At the r²SCAN level, a Ga atom (bonded to 4 O; 3.85 Å from the defect) at an O vacancy (charge +2; the missing O was bonded to 1 In, 1 Ga and 2 Zn; nearest metals Zn at 2.1 Å, In at 2.2 Å, Zn at 2.3 Å, Ga at 2.6 Å and Ga at 3.6 Å) in amorphous InGaZnO4 (cooled at 3 K/ps) (remark: not checked against measurements; a learned potential made the glass; includes a lasting rearrangement of the glass; without the cell's charged background, about 0.2 eV higher per unit of positive charge; with the core hole its sign may differ) shows an initial-state Ga 1s core-level binding energy shift relative to the Ga average in the defect-free film of -0.40 eV and an initial-state ΔBE(Ga 1s) vs. the same atom without the defect of 0.11 eV.
According to transition-state theory on HSE06-D3(BJ)//r²SCAN+rVV10, Mo(C6H6)2 adsorbed on a full inhibitor layer of (dimethylamino)trimethylsilane (bound by SiMe3(NMe2) + H* → SiC3H9* + C2H7N; 2.8 per nm²), less one molecule per cell, on amorphous SiO2 with 4.1 OH per nm² (1.45 nm² cell) (remark: not checked against measurements; a structure isn't fully relaxed; one patch of a glass that a learned potential made; the slab has a lower form; with estimated vibrations) has a k_B T² d ln k_des/dT for molecular desorption at 250 °C of 0.68 eV, a log10 of the molecular desorption rate constant in s⁻¹ at 150 °C of 8.3, a log10 of the molecular desorption rate constant in s⁻¹ at 250 °C of 9.9 and a log10 of the molecular desorption rate constant in s⁻¹ at 350 °C of 10.9.
According to r²SCAN+rVV10, MeCHO adsorbed on Ru(0001), with a quarter layer of O in hcp hollows (2×2) (coverage 0.99 per nm², intact) (remark: not checked against measurements) has an adsorbate binding energy E_b (more negative = stronger binding) of -1.21 eV.
At the r²SCAN+rVV10 level, a slab model of the tetragonal HfO₂ (100) surface (P42/nmc, free-standing, 8 cation layers) (Miller indices based on a 3.6 × 3.6 × 5.2 Å unit cell, each surface carrying 3 extra O in peroxide form per 37 Å² cell) (remark: not checked against measurements; it may have no barrier to the lower form; only metastable) shows a cation layer 7 effective coordination number (layers numbered from the higher-vacuum-level side) of 6.7 and a cation layer 8 effective coordination number (layers numbered from the higher-vacuum-level side) of 7.0.